DFT results

Formula	Case	Functional	Remark	Result
amorphous In-Ga-Zn-O (In:Ga:Zn = 2:1:1)	O atom (neighbours Zn at 1.87 Å (which has 4 O), Ga at 1.95 Å (5 O), Zn at 2.07 Å (4 O), In at 2.28 Å (5 O); 2.17 Å from the defect) at an O vacancy (charge +2; the missing O was bonded to 1 In, 1 Ga and 2 Zn; nearest metals Zn at 1.9 Å, Ga at 2.0 Å, In at 2.0 Å, Zn at 2.7 Å and Zn at 3.7 Å)	HSE06 on r2SCAN geometries	such values missed their lab check; a learned potential made the glass; includes a lasting rearrangement of the glass	quadrupole coupling C_Q of ¹⁷O -2.39 MHz; field-gradient asymmetry η 0.33
amorphous In-Ga-Zn oxide (In:Ga:Zn = 1:3:2)	O atom (bonded to 1 In, 1 Ga and 1 Zn; to 1 In, 2 Ga and 1 Zn without the defect; 3.07 Å from the defect) at an O vacancy (charge +2; the missing O was bonded to 1 In, 1 Ga and 1 Zn; nearest metals Zn at 2.4 Å, In at 2.5 Å, Ga at 2.8 Å, Zn at 3.1 Å and Zn at 3.3 Å)	HSE06 on r2SCAN geometries	such values missed their lab check; a learned potential made the glass	quadrupole coupling C_Q of ¹⁷O -3.82 MHz
amorphous In-Ga-Zn-O (In:Ga:Zn = 3:1:1)	O atom (neighbours In at 2.08 Å (which has 5 O), In at 2.20 Å (5 O), In at 2.26 Å (6 O), Zn at 2.43 Å (5 O); 2.67 Å from the defect) at interstitial H (charge -1; as H on metal; nearest metals In at 1.8 Å, Zn at 1.9 Å, Ga at 2.7 Å, In at 2.9 Å and In at 3.3 Å)	DFT (r2SCAN)	such values missed their lab check; a learned potential made the glass; usually not the lowest form at this charge	quadrupole coupling C_Q of ¹⁷O -3.72 MHz; field-gradient asymmetry η 0.76
amorphous In-Ga-Zn-O (In:Ga:Zn = 2:1:2)	O atom (bonded to 2 In and 1 Zn at 1.86 to 2.09 Å), quenched structure 1, no defects	DFT (r2SCAN)	such values missed their lab check; a learned potential made the glass	quadrupole coupling C_Q of ¹⁷O 4.25 MHz; field-gradient asymmetry η 0.55
amorphous InGaZnO4	O atom (bonded to 3 In and 1 Zn; 3.45 Å from the defect) at interstitial H (charge +1; as a hydroxyl; nearest metals In at 2.5 Å, In at 2.7 Å, In at 2.7 Å, Ga at 2.7 Å and Ga at 2.8 Å)	HSE06 on r2SCAN geometries	such values missed their lab check; a learned potential made the glass	quadrupole coupling C_Q of ¹⁷O -3.24 MHz
amorphous In-Ga oxide (In:Ga = 3:1)	O atom (bonded to 2 In and 1 Ga; 2.41 Å from the defect) at interstitial H (charge -1; as a hydroxyl; nearest metals In at 2.6 Å, In at 2.7 Å, In at 2.8 Å, In at 2.9 Å and In at 3.1 Å)	DFT (r2SCAN)	such values missed their lab check; a learned potential made the glass; it may ionize in a larger cell; metals trap two of the electrons, and in HSE06 such forms are almost never as stable as charge +1	quadrupole coupling C_Q of ¹⁷O 5.13 MHz; field-gradient asymmetry η 0.53
In-Ga-O in the amorphous phase (In:Ga at. ratio 1:1)	O atom (bonded to 3 In; 3.37 Å from the defect) at an O vacancy holding two H (charge +2; as one H on metal and a hydroxyl; the missing O was bonded to 2 In and 1 Ga; nearest metals Ga at 1.9 Å, In at 2.3 Å, In at 2.3 Å, Ga at 3.6 Å and In at 3.7 Å)	HSE06 on r2SCAN geometries	such values missed their lab check; a learned potential made the glass	quadrupole coupling C_Q of ¹⁷O 5.78 MHz
amorphous In-Ga-Zn-O (In:Ga:Zn = 3:2:1)	O atom (bonded to 3 In and 1 Ga at 1.90 to 2.38 Å), quenched structure 2, no defects	r2SCAN with semicore states	such values missed their lab check; a learned potential made the glass	quadrupole coupling C_Q of ¹⁷O -3.23 MHz
Ga-Zn-O in the amorphous phase (Ga:Zn at. ratio 2:1)	O atom (bonded to 2 Ga and 1 Zn; 3.70 Å from the defect) at interstitial H (charge +1; as a hydroxyl; nearest metals Zn at 2.3 Å, Ga at 2.4 Å, Zn at 2.6 Å, Zn at 2.8 Å and Ga at 3.1 Å)	LAK on r2SCAN geometries	such values missed their lab check; a learned potential made the glass	quadrupole coupling C_Q of ¹⁷O 4.96 MHz
amorphous In-Ga-Zn-O (In:Ga:Zn = 3:1:2)	O atom (bonded to 4 In; 3.15 Å from the defect) at an O vacancy holding one H (charge +1; as H on metal; the missing O was bonded to 2 In, 1 Ga and 1 Zn; nearest metals In at 2.0 Å, In at 2.2 Å, Ga at 2.3 Å, Zn at 2.9 Å and Ga at 3.3 Å)	DFT (r2SCAN)	such values missed their lab check; a learned potential made the glass	quadrupole coupling C_Q of ¹⁷O 1.11 MHz; field-gradient asymmetry η 0.67
amorphous In-Ga-Zn-O (In:Ga:Zn = 2:3:1)	O atom (bonded to 2 Ga and 1 Zn; 2.98 Å from the defect) at interstitial H (charge -1; as H on metal; nearest metals Zn at 1.6 Å, Ga at 2.6 Å, Ga at 2.7 Å, Ga at 3.1 Å and Ga at 3.1 Å)	HSE06 on r2SCAN geometries	such values missed their lab check; a learned potential made the glass; usually not the lowest form at this charge	quadrupole coupling C_Q of ¹⁷O -4.08 MHz
amorphous In-Ga-Zn-O (In:Ga:Zn = 4:1:1)	O atom (bonded to 3 In and 1 Zn; 3.62 Å from the defect) at an O vacancy holding two H (charge +2; as one H on metal and a hydroxyl; the missing O was bonded to 3 In and 1 Zn; nearest metals Zn at 1.9 Å, In at 2.1 Å, In at 2.2 Å, In at 2.4 Å and In at 3.6 Å)	LAK on r2SCAN geometries	such values missed their lab check; a learned potential made the glass	quadrupole coupling C_Q of ¹⁷O -2.55 MHz
In-Zn-O in the amorphous phase (In:Zn at. ratio 1:2)	O atom (bonded to 1 In and 3 Zn; 3.08 Å from the defect) at interstitial H (charge -1; as H on metal; nearest metals Zn at 1.6 Å, In at 2.0 Å, Zn at 2.3 Å, Zn at 2.8 Å and In at 3.3 Å)	LAK on r2SCAN geometries	such values missed their lab check; a learned potential made the glass; usually not the lowest form at this charge	quadrupole coupling C_Q of ¹⁷O -1.40 MHz
amorphous In-Ga-Zn-O (In:Ga:Zn = 1:1:2)	O atom (bonded to 2 In and 2 Zn; 3.85 Å from the defect) at interstitial H (charge -1; as a hydroxyl; nearest metals Ga at 2.3 Å, Zn at 2.4 Å, Zn at 2.5 Å, Ga at 2.6 Å and In at 2.8 Å)	DFT (r2SCAN)	such values missed their lab check; a learned potential made the glass; metals trap two of the electrons, and in HSE06 such forms are almost never as stable as charge +1; includes a lasting rearrangement of the glass	quadrupole coupling C_Q of ¹⁷O -2.17 MHz; field-gradient asymmetry η 0.34
Ga-Zn-O in the amorphous phase (Ga:Zn at. ratio 1:5)	O atom (bonded to 4 Zn at 1.89 to 2.00 Å), quenched structure 1, no defects	DFT (r2SCAN)	such values missed their lab check; a learned potential made the glass	quadrupole coupling C_Q of ¹⁷O -1.30 MHz; field-gradient asymmetry η 0.16
In-Ga-O in the amorphous phase (In:Ga at. ratio 1:2)	O atom (bonded to 3 Ga; 2.86 Å from the defect) at interstitial H (charge +1; as a hydroxyl; nearest metals Ga at 2.5 Å, Ga at 2.5 Å, Ga at 2.7 Å, Ga at 3.3 Å and Ga at 3.5 Å)	DFT (r2SCAN)	such values missed their lab check; a learned potential made the glass	quadrupole coupling C_Q of ¹⁷O 5.22 MHz; field-gradient asymmetry η 0.78
amorphous In-Ga-Zn-O (In:Ga:Zn = 5:1:3)	O atom (bonded to 3 In and 1 Zn; 2.64 Å from the defect) at an O vacancy holding two H (charge +2; as one H on metal and a hydroxyl; the missing O was bonded to 3 In and 1 Ga; nearest metals Ga at 1.8 Å, In at 2.3 Å, In at 2.3 Å, In at 2.3 Å and In at 3.5 Å)	DFT (r2SCAN)	such values missed their lab check; a learned potential made the glass	quadrupole coupling C_Q of ¹⁷O 4.39 MHz; field-gradient asymmetry η 0.05
amorphous In-Ga-Zn-O (In:Ga:Zn = 10:1:1)	O atom (bonded to 2 In and 2 Zn; 3.38 Å from the defect) at an O vacancy (charge 0; the missing O was bonded to 2 In and 1 Zn; nearest metals In at 1.7 Å, In at 1.9 Å, Zn at 2.1 Å, In at 3.4 Å and In at 3.5 Å)	HSE06 on r2SCAN geometries	such values missed their lab check; a learned potential made the glass; it may ionize in a larger cell	quadrupole coupling C_Q of ¹⁷O 1.45 MHz
amorphous In-Ga-Zn oxide (In:Ga:Zn = 1:4:1)	O atom (bonded to 3 Ga; 3.35 Å from the defect) at an O vacancy (charge +2; the missing O was bonded to 3 Ga; nearest metals Ga at 2.0 Å, Ga at 2.1 Å, Ga at 2.2 Å, Ga at 2.9 Å and Ga at 3.5 Å)	DFT (r2SCAN)	such values missed their lab check; a learned potential made the glass; includes a lasting rearrangement of the glass	quadrupole coupling C_Q of ¹⁷O 3.95 MHz; field-gradient asymmetry η 0.40
amorphous In-Ga-Zn-O (In:Ga:Zn = 4:2:3)	O atom (bonded to 2 In and 2 Zn; 3.26 Å from the defect) at an O vacancy holding one H (charge +1; as H on metal; the missing O was bonded to 2 In and 2 Zn; nearest metals In at 2.0 Å, Zn at 2.2 Å, In at 2.3 Å, Zn at 2.6 Å and In at 3.4 Å)	HSE06 on r2SCAN geometries	such values missed their lab check; a learned potential made the glass; the sign means little, as η is near 1	quadrupole coupling C_Q of ¹⁷O 0.80 MHz
In-Ga-O in the amorphous phase (In:Ga at. ratio 1:5)	O atom (bonded to 3 Ga; 2.95 Å from the defect) at an O vacancy holding two H (charge 0; as two H on metals; the missing O was bonded to 3 Ga; nearest metals Ga at 2.0 Å, Ga at 2.0 Å, Ga at 2.5 Å, Ga at 3.2 Å and Ga at 3.6 Å)	HSE06 on r2SCAN geometries	such values missed their lab check; a learned potential made the glass	quadrupole coupling C_Q of ¹⁷O 4.77 MHz
Ga-Zn-O in the amorphous phase (Ga:Zn at. ratio 5:1)	O atom (bonded to 3 Ga; 3.08 Å from the defect) at interstitial H (charge -1; as a hydroxyl; nearest metals Ga at 2.4 Å, Ga at 2.4 Å, Zn at 2.9 Å, Ga at 2.9 Å and Ga at 3.3 Å)	LAK on r2SCAN geometries	such values missed their lab check; a learned potential made the glass; metals trap two of the electrons, and in HSE06 such forms are almost never as stable as charge +1	quadrupole coupling C_Q of ¹⁷O 5.26 MHz
amorphous In-Ga-Zn-O (In:Ga:Zn = 1:3:6)	O atom (bonded to 1 Ga and 3 Zn; 2.78 Å from the defect) at an O vacancy holding two H (charge 0; as two H on metals; the missing O was bonded to 1 In, 1 Ga and 1 Zn; nearest metals Ga at 2.2 Å, Zn at 2.2 Å, In at 2.3 Å, Zn at 3.3 Å and Zn at 3.5 Å)	HSE06 on r2SCAN geometries	such values missed their lab check; a learned potential made the glass	quadrupole coupling C_Q of ¹⁷O -0.90 MHz
amorphous Ga-Zn oxide (Ga:Zn = 1:2)	O atom (of a hydroxyl; neighbours Zn at 2.03 Å (which has 4 O), Zn at 2.12 Å (4 O), Zn at 2.13 Å (4 O); H at 0.972 Å; 0.97 Å from the defect) at interstitial H (charge +1; as a hydroxyl; nearest metals Zn at 2.5 Å, Zn at 2.5 Å, Zn at 2.5 Å, Zn at 2.9 Å and Ga at 2.9 Å)	LAK on r2SCAN geometries	such values missed their lab check; a learned potential made the glass	quadrupole coupling C_Q of ¹⁷O -6.46 MHz; field-gradient asymmetry η 0.38